| Formula | Space group | Case | Theory | Remark | Result |
|---|---|---|---|---|---|
| gaseous SnF4(NH2Me) | - | - | PBE0-D3(BJ) | - | μ 7.01 D; E_HOMO -10.08 eV; calculated E_LUMO − E_HOMO 8.10 eV; ZPE correction to the electronic energy 200.6 kJ mol⁻¹; S⦵(298 K) 416 J/(mol K); wavenumber of the strongest IR-active mode in the harmonic approximation 634 cm^-1 |
| (0001)-oriented β-Si3N4 with 6.0 NH2 and 6.0 NH surface species per nm² | - | band of the bend of NH bonded to two Si (one mode per cell) at the reacting site before the step N-H* + SiH3(NiPr2) → N-SiH3* + HNiPr2, 1.5 nm² cell | rev-vdW-DF2 | such values missed their lab check in r2SCAN+rVV10 | ω_harm 1189 cm^-1 |
| diamond cubic silicon | #227 | interstitial Zr (Zr_i), charge +1, spin 3/2, about Td symmetry, nucleus: Si with 4 Si at 2.32 to 2.47 Å and 1 Zr at 2.53 Å, 2.53 Å from the atom with the most spin, mean of 4 alike | HSE06 hybrid DFT | - | local spin population from Voronoi analysis 0.074 electrons; p-orbital spin population in the atom's PAW sphere -0.007 electrons; d-orbital spin population in the atom's PAW sphere 0.017 electrons |
| adsorbed HCHO on Al/Sc-terminated Al3Sc(111) | - | - | rev-vdW-DF2 | this method missed its lab check | surface binding energy of the adsorbate, Eb (negative if bound) -2.19 eV; energy of formation from CH4(g), H2O(g) and H2(g) 0.14 eV |
| gas-phase DEA reaction SCl2 + e⁻ → SCl + Cl⁻ | - | - | PBE0-D3(BJ)//ωB97X-D3(BJ) | not checked against measurements | thermodynamic threshold energy at 0 K -0.92 eV |
| the aqueous oxidation of the Si-Si bond of SiH(OH)2-SiH3 (a cluster model of silicon) by H2O2 | - | 3 further explicit waters, etchant at 1 mol/L, an alternative to the lowest path found, multistep oxidation | DLPNO-CCSD(T)/CBS//B3LYP-D4 plus ωB97M-V/SMD solvation | this method missed its lab check | effective activation Gibbs energy at 25 °C (maximum rise above the lowest preceding minimum, reactants included) 95.5 kJ mol⁻¹ |
| the gas-phase ion-pair formation e⁻ + AlOF2 → AlF2⁺ + O⁻ + e⁻ | - | - | B2GP-PLYP-D3(BJ)//ωB97X-D3(BJ) | not checked against measurements | thermodynamic threshold energy at 0 K 11.78 eV |
| the gas-phase ion-pair formation e⁻ + BCl2(NH3) → BCl2⁻ + NH3⁺ + e⁻ | - | - | CCSD(T)//ωB97X-D3(BJ) | not checked against measurements | thermodynamic threshold energy at 0 K 9.78 eV |
| bare α-quartz SiO2(0001), closed by siloxane bridges | - | surface O atom (bonded to 2 Si; 2.2 Å below the surface's top heavy atom; one of 14 alike) | r²SCAN ΔSCF on r²SCAN+rVV10 geometries | its lab check passed, but had no case like this | oxygen 1s ionisation energy referred to the vacuum level and calibrated against one measured line 538.23 eV |
| amorphous In-Ga-Zn oxide (In:Ga:Zn = 1:1:2) | - | metal with a share of the trapped electrons at an O vacancy (charge 0) | HSE06 on r²SCAN geometries | such values missed their lab check; a learned potential made the glass; some sites include a lasting rearrangement of the glass | average magnitude of C_Q(⁷¹Ga) over 14 such Ga sites 17.5 MHz; minimum magnitude of C_Q(⁷¹Ga) over 14 such Ga sites 7.3 MHz; ⁷¹Ga nuclear quadrupole coupling constant C_Q (largest absolute value, 14 sites with Ga in that position) 29.5 MHz; site-to-site variation (1σ) in the magnitude of the ⁷¹Ga nuclear quadrupole coupling constant C_Q among 14 gallium sites 6.5 MHz |
| monoclinic hafnium oxide | - | La incorporated on the Hf sublattice (La_Hf), charge 0, spin 1/2, about C1 symmetry | HSE06 hybrid DFT | - | total hafnium spin population -0.03 electrons; total lanthanum spin population 0.02 electrons; total oxygen spin population 1.00 electrons |
| gas-phase DEA reaction TiCl2(NH3) + e⁻ → TiCl(NH3) + Cl⁻ | - | - | PBE0-D3(BJ)//ωB97X-D3(BJ) | not checked against measurements; a ground state's spin is unsure | thermodynamic threshold energy at 0 K 1.59 eV |
| molybdenum mononitride (MoN) | #62 | Ag dissolved, rich limits set by the pure elements or spontaneous vacancies, ignoring other compounds | optB86b-vdW on r²SCAN geometries | the same calculation in r2SCAN missed its lab check; the perfect host can distort, which makes this less sure; this route is in doubt | Mo-rich equilibrium activation enthalpy of diffusion via V_Mo, with its most stable site as the zero of energy 3.65 eV; activation energy for Mo-vacancy-mediated diffusion at equilibrium under N-rich conditions, referenced to the most stable site 2.58 eV |
| TiCl2(NH2)2⁺ → TiCl2(NH2)⁺ + NH2 (gas phase) | - | - | ωB97M-V//ωB97X-D3(BJ) | not checked against measurements | 0 K dissociation energy 2.33 eV |
| adsorbate-free W(110) against non-crystalline Si3N4 with 4.3 NH2 and 4.3 NH per square nanometre | - | initial uptake of tetrakis(dimethylamido)hafnium after the inhibitor HCOOH (100 Pa; a layer with a one-molecule gap in each cell wherever it stays), precursor at 10 Pa | transition-state theory on r²SCAN+rVV10 (no better than guessing on published processes) | this method missed its lab check on sticking probabilities; first steps on ideal surfaces, not a film's selectivity; one patch of a glass that a learned potential made; the slab has a lower form; this approach missed its lab check on selectivity; uptake on Si3N4 is rough; uptake on W(110) may be too high | log10 of the uptake selectivity for W(110) over Si3N4 (ratio of rates) at 150 °C -6.7; log10 of the uptake selectivity for W(110) over Si3N4 (ratio of rates) at 250 °C -5.6 |
| D513 Cu2Al3(11-20) under a thin melt-quenched TiN layer | - | layer of 44 atoms per nm², mean of 2 samples, 142 Å² surface cell | r²SCAN + Boltzmann transport | this method missed its lab check on pure metals; a learned potential made the layer; so thin a layer can crystallize, which makes the result depend on the cell; a wider cell would probably scatter more | 1 - p (0 for a specular surface) 0.835; Δρ·d per surface, thick-film limit, averaged over current directions 23.72 μΩ cm nm; excess resistivity × film thickness per surface, thick-film limit, for current flow along [0001] 28.52 μΩ cm nm; excess resistivity × film thickness per surface, thick-film limit, for current flow along [1-100] 18.90 μΩ cm nm |
| an isolated pair of neutral S and Rh atoms | - | lowest electronic state found, relative to the separate atoms | scalar-relativistic LDA | not checked against measurements | interaction energy at a separation of 0.6 Å 745.4 eV; interaction energy at a separation of 0.7 Å 450.7 eV; interaction energy at a separation of 0.8 Å 275.2 eV; interaction energy at a separation of 0.9 Å 163.4 eV; interaction energy at a separation of 1 Å 96.20 eV; interaction energy at a separation of 1.1 Å 56.45 eV |
| amorphous phosphosilicate with a 1:8 phosphorus-to-silicon atom ratio (represented by Si32P4O74) | - | reaction P-O + H2O → P-OH + H-O of one molecule with one P-O bond, at one 1.57 Å bond picked as typical, with the attacked P bonded to 4 O, and the leaving O to 1 P and 1 Si at an angle of 132° to the bond | rev-vdW-DF2 on r²SCAN+rVV10 geometries | not checked against measurements; the glass is a bond-switching model | ΔE(free molecule + empty glass → pre-reaction complex) -0.53 eV |
| 3-layer stack of WSi2N4 in AbBcBbA BaAcAaB AbBcBbA stacking | - | sites lettered from the bottom, anions in capitals | r²SCAN+rVV10 | - | a (constrained to the monolayer lattice constant aML) 2.895 Å |
| *AlCl3 → *AlCl2 + *Cl over Cu(111) | - | - | rev-vdW-DF2 | - | d(Al–Cl) at the transition state for the bond being cleaved 3.66 Å; ν‡ (magnitude of the imaginary frequency, fixed slab) 23 cm^-1; Bader charge on the adsorbate in the transition state (net) -0.19 e; zero-point vibrational energy correction to the forward reaction barrier -0.01 eV |
| SiBCN glass (H atomic fraction 8%, model stoichiometry Si28B24N54C8H10) | - | reaction B-N + H2O → B-OH + H-N of one molecule with one B-N bond, at one 1.45 Å bond picked for a low transition state, with the attacked B bonded to 3 N, and the leaving N to 1 H and 2 B at angles of 104° and 118° to the bond | r²SCAN+rVV10 | this method missed its lab check on reaction energies; the glass is a bond-switching model; this glass's gap and easiest reactions may be those of defects; the attacked bond doesn't fully break | reaction Gibbs energy at 25 °C and 1 bar partial pressure of each gas -1.56 eV; reaction Gibbs energy at 400 °C and 1 bar partial pressure of each gas -0.93 eV; reaction Gibbs energy at 900 °C and 1 bar partial pressure of each gas -0.12 eV |
| amorphous Ga2O3 | - | O atom (bonded to 3 Ga; 3.56 Å from the defect) at interstitial H (charge +1; as a hydroxyl; nearest metals Ga at 2.3 Å, Ga at 2.3 Å, Ga at 2.8 Å, Ga at 2.8 Å and Ga at 3.2 Å) | HSE06 on r²SCAN geometries | such values missed their lab check; a learned potential made the glass | ¹⁷O QCC (C_Q) 5.41 MHz |
| the reaction CH3CH* → CH3* + CH* on Al/Ni-terminated NiAl(110) | - | - | rev-vdW-DF2 | this method missed its lab check | forward barrier Ea,fwd, referenced to the adsorbed reactant 1.08 eV |
| indium zinc oxide (amorphous, 1 In per 1 Zn) | - | In atom (bonded to 5 O at 2.01 to 2.38 Å), defect-free, quenched sample 2 | HSE06 on r²SCAN geometries | such values missed their lab check, which had only other elements; a learned potential made the glass | ¹¹⁵In NQCC (C_Q) -409 MHz |